Simulation summary

We ran ωB97M-V/SMD//B3LYP-D4 on TS1 for H3O⁺ acid hydrolysis of the Si-Ge bond in SiH(GeH3)(OH)-GeH3, a SiGe cluster model, in water (3 further explicit waters, etchant at 1 mol/L, direct path with no adduct; at this point: Si-O forms, Si-Ge breaks and H transfer) and found that its bond order (Wiberg) of the Si–Ge linkage to the departing fragment is 0.17, its IAO-derived charge of the silicon center is 1.18 e, its IAO partial charge of the leaving germanium atom is -0.37 e and its forming-bond Si–O Wiberg index is 0.67.
We ran ωB97M-V/SMD//B3LYP-D4 on the second transition state in the aqueous oxidation of the Si-Ge bond of Si(OH)3-GeH3 (a cluster model of SiGe) by H2O2 with HF (3 further explicit waters, etchant at 1 mol/L, its parts already together, multistep oxidation; at this point: Ge-O forms, Si-Ge breaks, O-O breaks and 3 H transfers) and found that its bond order (Wiberg) of the Si–Ge linkage to the departing fragment is 0.60, its IAO-derived charge of the silicon center is 1.67 e and its IAO partial charge of the leaving germanium atom is 0.08 e.
When the first intermediate along the pathway for aqueous Si–Ge cleavage by HF in SiGe modeled as the SiH2(GeH3)-GeH3 cluster (6 further explicit waters, etchant at 1 mol/L, associative path; at this point: adduct) is calculated with ωB97M-V/SMD//B3LYP-D4, the bond order (Wiberg) of the Si–Ge linkage to the departing fragment is 0.81, the IAO-derived charge of the silicon center is 0.55 e, the IAO partial charge of the leaving germanium atom is 0.04 e and the Wiberg bond index of the newly formed Si–F bond is 0.26.
We ran ωB97M-V/SMD//B3LYP-D4 on transition state 2 for aqueous-phase rupture of the Si–Ge bond by F⁻ in a Si(GeH3)(OH)2-GeH3 cluster representing SiGe (4 further explicit waters, etchant at 1 mol/L, associative path; at this point: Si-Ge breaks) and found that its bond order (Wiberg) of the Si–Ge linkage to the departing fragment is 0.32, its IAO-derived charge of the silicon center is 1.49 e and its IAO partial charge of the leaving germanium atom is -0.29 e.
When Si(GeH3)(SiH3)(OH)-GeH3(aq) (before any attack on the bond shown by the dash) is calculated with ωB97M-V/SMD//B3LYP-D4, the bond order (Wiberg) of the Si–Ge linkage to the departing fragment is 0.94, the IAO-derived charge of the silicon center is 0.59 e, the IAO partial charge of the leaving germanium atom is 0.19 e, the HOMO energy level (E_HOMO) is -9.068 eV and the LUMO energy level (E_LUMO, potentially a diffuse state) is 0.810 eV.